Within DD-RSH-CAM, Se replacing Te (Se_Te) in Bi₃SbTe₆ (No. 166) (an ordered alloy, on the 3a site with 6 Bi neighbours at a mean 3.26 Å) (remark: this method missed its lab check) is found to have an only stable charge of 0.00 e.

Within PBEsol on r2SCAN geometries, the recoil ejection of Cl from the surface of p(2×2)-reconstructed Ge(100) slab (initially adsorbate-free, tilted dimers) with Cl added at a surface density of 3.1 nm⁻² (kick along the outward normal to the Cl atom, which has 1 Cl-Ge bond to the surface and is outermost, 1.28 nm² cell at 0 K) (remark: the same calculation in r2SCAN missed its lab check on differences between elements' cohesive energies) is found to have a frozen-atom removal energy (to take neutral Cl far away with every atom frozen) of 3.82 eV.

Within binary-encounter-Bethe (BEB) theory on G0W0 levels//ωB97X-D3(BJ), gaseous Fe(NO) (name: nitrosyliron) (remark: not checked against measurements; a ground state's spin is unsure; spin-contaminated) is found to have a total electron-impact ionization cross section at 50 eV of 6.84 Å², a total electron-impact ionization cross section at 70 eV of 7.34 Å², a total electron-impact ionization cross section at 100 eV of 7.40 Å², a total electron-impact ionization cross section at 200 eV of 6.42 Å², a total electron-impact ionization cross section at 500 eV of 4.17 Å² and a total electron-impact ionization cross section at 1000 eV of 2.65 Å².

A N–Mg defect pair (N_O–Mg_Ti) in anatase TiO₂ (charge 0, spin 1/2, about Cs symmetry, nucleus: Ti with 6 O at 1.90 to 1.97 Å, 4.5 Å from the atom with the most spin, mean of 2 alike) was studied in hybrid DFT (HSE06), where its principal ⁴⁷Ti hyperfine value (smallest in size) equals -0.37 MHz, its principal ⁴⁷Ti hyperfine value (middle in size) equals -0.39 MHz, its principal ⁴⁷Ti hyperfine value (largest in size) equals -0.68 MHz and its core-polarization part of the isotropic ⁴⁷Ti hyperfine coupling equals 0.00 MHz.

Within r2SCAN+rVV10, a shorted capacitor of wurtzite Al0.67Sc0.33N (0001) on Pt(111) and under W-ended WN(0001) (8 cation planes thick, ordered alloy with zigzag chains of the rarer cation, fcc Pt and NiAs-type WN strained to fit the film, abrupt single-domain model, polarized away from the top interface) (remark: the same calculation in HSE06 missed its lab check) is found to have an electron barrier (interface that the polarization points away from) of 0.75 eV, an electron barrier (interface that the polarization points toward) of 2.24 eV, a hole barrier (interface that the polarization points away from) of 2.66 eV and a hole barrier (interface that the polarization points toward) of 1.17 eV.

gaseous Pb2(hmds)2(OiPr)2 in the saturated vapor over solid Pb2(hmds)2(OiPr)2 (molecular crystal, space group P-1, 1 formula unit per primitive cell) was studied in rev-vdW-DF2 (remark: this method missed its lab check on differences between like compounds; melting and decomposition are ignored; this method overstates metal-organics' vapor pressures, on average over tenfold; this functional's sublimation energies depend on the pseudopotentials), where its mole fraction (at the temperature where the vapor pressure is 1 Torr) equals 0.87.

the cleavage of SiH₄* into SiH₃* and H* on the (0001) face of ruthenium predosed with 3.1 Me-amd per square nanometre (1.59 nm² cell, Me-amd: N,N'-dimethylacetamidinate) was studied in rev-vdW-DF2 (remark: this method missed its lab check on clean surfaces' barriers; an adsorbed state may be short-lived; it may split as it lands), where its activation barrier from the adsorbed reactant equals 0.00 eV.

the reactant adduct of the vapor-phase abstraction step Nb(CH₃)₃Cl₂ + CH₃ → Nb(CH₂)(CH₃)₂Cl₂ + CH₄ (doublet) was studied in ωB97X-D3(BJ), where its entropy at 298 K and 1 bar relative to the separated reactants equals -83.3 J/(mol K), its total Hirshfeld charge on the first reactant's atoms equals -0.01 e and its net spin population on the first reactant's atoms equals 0.03.

A Cl atom (in Cl3Hf; bonded to Hf; one of 3 alike) of the adsorbed product of the step C-H* + HfCl4 → C-HfCl3* + HCl on diamond(111), with one H on each top C atom (coverage 1.14 per nm²) was studied in PBEsol ΔSCF on r2SCAN+rVV10 geometries (remark: its lab check passed, but had no case like this; the product may have lower forms), where its core-level Cl 2p3/2 binding energy (from the vacuum level of the adsorbate-free surface, calibrated to one measured line) equals 203.85 eV.

Within PBEsol ΔSCF on r2SCAN+rVV10 geometries, a surface S atom (bonded to Zn, and to W of the adsorbate; accepting 2 H bonds from S; 0.2 Å below the adsorbate-free surface's top heavy atom) beside the adsorbed product of the step S-H* + WF6 → S-WF5* + HF on zinc-blende ZnS(110), with one H2S for each top Zn, a third of them split into SH and H (coverage 0.82 per nm²) (remark: its lab check passed, but had no case like this; the surface is metastable, as it has a lower form; the product may have lower forms; less sure, as electrons probably drifted into a level that the hole pulls down) is found to have a core-level S 2p3/2 binding energy (from the vacuum level of the adsorbate-free surface, calibrated to one measured line) of 166.68 eV and a core-level S 2p3/2 binding-energy shift (relative to the substrate's own line) of 0.20 eV.

thermal ALD of HfSi on Si-terminated HfSi(210) (axes b < c < a) from HfCp2Cl2, then SiH4, then H2 (doses: 10 Pa for 2 s then 100 Pa for 10 s then 100 Pa for 10 s, with 5 s purges) was studied in a mean-field microkinetic model on rev-vdW-DF2 (worse than guessing on published processes) (remark: this model missed its lab check; the model has no sink for the precursor's carbon, so any that stays limits growth; no growth of HfSi, with solid SiC favoured; that may be false, as this functional puts deposition too far uphill), where its net Hf growth per cycle (100 °C) equals 0.00 atoms/nm², its net Si growth per cycle (100 °C) equals 0.00 atoms/nm², its net Hf growth per cycle (200 °C) equals 0.00 atoms/nm², its net Si growth per cycle (200 °C) equals 0.00 atoms/nm², its net Hf growth per cycle (300 °C) equals 0.00 atoms/nm² and its net Si growth per cycle (300 °C) equals 0.00 atoms/nm².

Li replacing Al (Li_Al) in AlSc (No. 221) (rich limits set by the pure elements or spontaneous vacancies, ignoring other compounds) was studied in DFT (r2SCAN) (remark: not checked against measurements), where its solution energy (Sc-rich, Li from bulk Li) equals -0.47 eV and its solution energy (Al-rich, Li from bulk Li) equals 0.52 eV.

Within DFT (r2SCAN), a self-supporting film (orientation (0001), thickness 1 nm) of Al₃Cu₂ (No. 164) (10 atomic layers, both faces Al-terminated and cut 0.95 Å above the next Cu layer, 300 K, current along [11-20]) (remark: not checked against measurements) is found to have a ballistic conductance per width (Fermi level shifted by -0.2 eV) of 8.79 G₀/nm, a ballistic conductance per width (Fermi level shifted by -0.1 eV) of 9.27 G₀/nm, a ballistic conductance per width (Fermi level shifted by +0.1 eV) of 9.34 G₀/nm and a ballistic conductance per width (Fermi level shifted by +0.2 eV) of 8.23 G₀/nm.

Ir replacing Al (Ir_Al) in α-Al₂O₃ (charge +2, spin 1, about C1 symmetry, nucleus: Al with 6 O at 1.81 to 2.04 Å, 2.89 Å from the atom with the most spin) was studied in PBEsol on HSE06 geometries, where its quadrupole coupling eQVzz/h of ²⁷Al equals -3.38 MHz and its net spin on the atom (in its Voronoi cell) equals 0.006 electrons.

Within PBEsol on r2SCAN geometries, Mg-for-Ta substitution in amorphous Ta₄₀W₃₅Si₂₅ (mean over sites) (remark: not checked against measurements; a learned potential made the glass; only 1 site gave a value; sites were chosen for an easy hop of the host's atom) is found to have a binding energy to a neighbouring Ta vacancy (positive if they attract) of 0.30 eV, a barrier to hop into a neighbouring Ta vacancy of 0.16 eV and an activation energy of the vacancy hop relative to Ta's own (barrier difference less binding) of -1.48 eV.

The band of the O-H stretch of hydrogen-bonded OH bonded to Si (the higher in wavenumber of 2 such; one mode per cell) at the reacting site before the step O-H* + O-MoCl4* → (O)2MoCl3* + HCl (earlier: MoCl5 binds at O-H and loses Cl as HCl) on amorphous SiO₂ surface model (OH coverage = 4.1 nm⁻²) (1.5 nm² cell) was studied in r2SCAN+rVV10 (remark: not checked against measurements; one small patch, and a learned potential made the glass), where its infrared intensity (per cell, field normal to the surface) equals 3.5 km/mol.